Computed values

Within HISS, a (100)-oriented ScZn$_2$Ga$_2$ surface (I4/mmm, no. 139) (film 3.9 angstroms in thickness) is found to have a work function of 3.95 eV.

a (100)-oriented USiSe surface (I4/mmm, no. 139) (film 7.7 angstroms in thickness) was studied in MS-B86bl, where its work function equals 3.88 eV.

Within DFT (PBEsol), a (100)-oriented CeIr$_2$Sn$_2$ surface (P4/nmm, no. 129) (film 6.6 angstroms in thickness) is found to have a work function of 3.81 eV.

Within DFT (PBEsol), a (100)-oriented FeNbGe$_2$ surface (P4/nmm, no. 129) (film 7.2 angstroms in thickness) is found to have a work function of 4.44 eV.

a (010)-oriented MoPAs surface (Cmc2$_1$, no. 36) (film 22.9 angstroms in thickness) was studied in DFT (LDA), where its work function equals 4.97 eV.

A neutral As-on-Se antisite in a sheet of AsSeCl (36-atom cell) was studied in PBEsol+D3(BJ) (remark: doubtful), where its work function equals 5.52 eV.

Within DFT (r2SCAN), a (110)-oriented EuHg surface (Pm-3m, no. 221) (film 10.7 angstroms in thickness) is found to have a work function of 2.96 eV.

The (110) surface of Y5GaAl4 (P4/mmm) (10.1 Å film) was studied in r2SCAN+SOC, where its work function equals 3.30 eV.

Within optPBE-vdW, a (10-10)-oriented BaCa$_6$ surface (R-3, no. 148) (film 14.2 angstroms in thickness) is found to have a work function of 2.82 eV.

Within DFT (PBEsol), a (100)-oriented SrZn$_3$ surface (Pmmn, no. 59) (film 8.6 angstroms in thickness) is found to have a work function of 3.46 eV.

a (110)-oriented TaW$_4$Ir$_5$ surface (P4/mmm, no. 123) (film 7.8 angstroms in thickness) was studied in DFT (r2SCAN), where its work function equals 4.82 eV.

a (010)-oriented La$_6$P$_5$S surface (C2/m, no. 12) (film 6.3 angstroms in thickness) was studied in DFT (PBEsol), where its work function equals 3.18 eV.